Computed values

At the DFT-r2SCAN level, rhombohedral intermetallic LiBa4Tl3 in R-3m, No. 166 shows a formation energy of -0.41 eV/atom.

At the DFT-r2SCAN level, Y2VCoSi2C in Cm shows a formation energy of -0.69 eV/atom.

According to DFT-r2SCAN, Li4MgAu2Sn in P-4m2 has a formation energy of -0.49 eV/atom.

According to r2SCAN+U+rVV10, TlAg2MoCl8 in P-1 has a formation energy of -0.92 eV/atom.

At the r2SCAN+U level, orthorhombic NiCu2TeO6 in I2_12_12_1, No. 24 shows a formation energy of -1.05 eV/atom.

At the DFT-r2SCAN level, tetragonal intermetallic MoFe3Ni12 in P4/mmm, No. 123 shows a formation energy of -0.08 eV/atom.

At the r2SCAN+rVV10 level, trigonal lanthanum lutetium selenide La2LuSe3 in P-3m1, No. 164 shows a formation energy of -2.12 eV/atom.

According to DFT-r2SCAN, SrZr5N7 in Cmcm has a formation energy of -1.80 eV/atom.